Calculations on Ca$_4$MgF$_{10}$ (#87) with r2SCAN meta-GGA yield a volume per atom of 12.7 Å3/atom.

Calculations on Tl$_2$AgPdF$_6$ (#87) with r2SCAN meta-GGA yield a volume per atom of 16.3 Å3/atom.

With r2SCAN meta-GGA, we obtain for CePaN$_2$Se (#107) a volume per atom of 18.9 Å3/atom.

With r2SCAN+U+rVV10, we obtain for Cs2MnSnCl6 (Fm-3m) a volume per atom of 29.8 Å3/atom.

Calculations on AuTiF$_6$ (#12) with r2SCAN+U+rVV10 yield a volume per atom of 13.6 Å3/atom.

Calculations on YIr$_2$Ga$_5$ (#71) with r2SCAN meta-GGA yield a volume per atom of 17.6 Å3/atom.

Calculations on WCoIr$_2$ (#38) with r2SCAN meta-GGA yield a volume per atom of 13.7 Å3/atom.

With r2SCAN meta-GGA, we obtain for YZrAl$_4$ (#216) a volume per atom of 18.8 Å3/atom.

With r2SCAN+rVV10, we obtain for KLiIrBr$_6$ (#163) a volume per atom of 30.1 Å3/atom.

Calculations on Co$_3$Mn(PO$_4$)$_4$ (#6) with r2SCAN+U yield a volume per atom of 11.2 Å3/atom.

With r2SCAN+rVV10, we obtain for RbNa$_3$Ag$_2$Sb$_2$ (#6) a volume per atom of 28.8 Å3/atom.

Calculations on Ba$_2$CoPtN (#123) with r2SCAN meta-GGA yield a volume per atom of 23.0 Å3/atom.